Computed values

[r2SCAN with HSE06 band edges] AgBi3O2(PO4)2 (P1), Sr on Ag's site, in equilibrium with the phases into which the crystal would decompose: midgap formation energy = 2.05 eV
[r²SCAN] LiSr2Al(CN2)4 (C2/c), (11-1) surface, ending in 2 Sr over N: surface energy σ = 0.6 J m⁻²
[r²SCAN] MgCdZn2O4 (I-42m), (102) surface, ending in O over MgCdZn2O2: surface energy σ = 1.1 J m⁻²
[HSE06] monoclinic SrCa₅O₆ (C2/m, no. 12), Ho_Ca defect, Wyckoff 2d, x = 0, y = 0.5, z = 0.5 (remark: 4f levels left out): (+/0) level relative to the valence band maximum = 5.16 eV, donor ionization energy (+/0) = 0.03 eV
[r2SCAN with HSE06 band edges] tetragonal BaZrN₂ (P4/nmm, no. 129), V_Zr defect, optimal growth conditions for forming the defect (remark: further charges may be stable): E_form at the VBM (q = -4) = 10.44 eV
[r2SCAN with HSE06 band edges] GaAl4P5 (Imm2), P vacancy, site 2b at 0 0.5 0.75 (remark: further charges may be stable): spectral width of the emission at room temperature (h⁺ capture, initial q = -1) = 0.38 eV
[r²SCAN] tetragonal SmCu₂Sn₂(001) (P4/nmm, no. 129), Cu termination above 2 Sn: work function φ = 4.1 eV
[r2SCAN with HSE06 band edges] orthorhombic Ba₂CaPd₃O₆ (Fmmm, no. 69), N_O defect, 16m site at (0, 0.12, 0.19): zero-phonon line energy E_ZPL for capture of an electron by the defect with charge 0 = 1.59 eV, Franck-Condon shift dFC for capture of an electron by a center of charge 0 = 0.52 eV, mean phonon energy Eph for capture of an electron by the 0 charge state = 47 meV, Huang–Rhys factor S (lower bound, electron capture, q = 0) = 11.1, classical activation energy for non-radiative electron capture by a centre of charge 0 = 0.55 eV, peak photon energy emitted if electron capture by the 0 charge state is radiative = 1.07 eV
[r2SCAN with HSE06 band edges] monoclinic GaAlO3 (C2/m), interstitial H, in the growth that favours it most (remark: further charges may be stable): midgap formation energy = 0.64 eV
[HSE06] Hf2TeS6 (C2/m), Ni on Hf's site: acceptor ionization energy (0/-) = 0.29 eV, (0/-) level's depth below the conduction band minimum = 1.46 eV, (-/2-) level relative to the valence band maximum = 0.54 eV, (-/2-) level's depth below the conduction band minimum = 1.21 eV
[r²SCAN] orthorhombic CaTiN₂(100) (Pmmn, no. 59), CaTiN₂ termination above CaTiN₂: surface relaxation Δz of the outer Ca atoms (relative to the slab center, outward positive) = -0.29 angstrom, surface relaxation Δz of the outer Ti atoms (relative to the slab center, outward positive) = -0.02 angstrom
[r²SCAN] cubic Mn₂CoAl (F4̄3m, no. 216), dilute Si solute (remark: it replaces Al): enthalpy of dissolution per solute atom at saturation = 0.27 eV, change in volume on solute incorporation = -5.0 Å³ per solute atom